Simulation summary

## La5InAl5 [P-6m2]
r²SCAN results
unscreened plasma energy ħω_pl: 2.1 eV
root mean square electron velocity on the Fermi surface: 0.28 ×10⁶ m/s
total density of states at EF (spin up + spin down): 0.60 per eV per atom
electron-phonon interaction constant λel-ph: 0.49
λtr: 0.51
phonon energy at which the cumulative transport electron-phonon coupling reaches half its total: 10 meV

## Ba2SrGa2As4 [C2/m], holes
r²SCAN + spin-orbit coupling results
remark: The undoped crystal's own electrons and holes change the coefficient by 10 μV/K or more up to 10¹⁹ per cm³ at 300 K, up to 10²⁰ at 600 K and up to 10²⁰ at 900 K, and the second set's often at heavier doping and lower temperature too. Those values, of which some even have their sign reversed, hang on the gap, and on giving electrons and holes the same relaxation time. r2SCAN usually makes a gap too narrow. HSE06 gives these bands a gap of 0.44 eV
thermopower S with 1e+18 carriers/cm³ at 600 K: -80 μV K⁻¹
thermopower S with 1e+19 carriers/cm³ at 600 K: 7 μV K⁻¹
thermopower S with 1e+20 carriers/cm³ at 600 K: 200 μV K⁻¹
thermopower S with 1e+21 carriers/cm³ at 600 K: 71 μV K⁻¹

## Ag3(NO3)2(N3) [Cmc21]
r²SCAN results
C44: 13.4 GPa
C55: 3.7 GPa
C66: 3.5 GPa

## β-brass (CuZn) [Pm-3m]
r²SCAN results
TCR at 300 K: 0.35 % per K
ρ(77 K): 0.73 μΩ-cm
electrical resistivity ρ at 300 K of a 8 nm wire oriented along the most favourable of the three axes: 11 μΩ-cm
current-weighted average electron MFP ⟨ℓ⟩ at 300 K: 19 nm
Drude relaxation time at 300 K: 13 fs
electronic thermal conductivity κe at 300 K estimated using the Wiedemann-Franz law: 190 W/m·K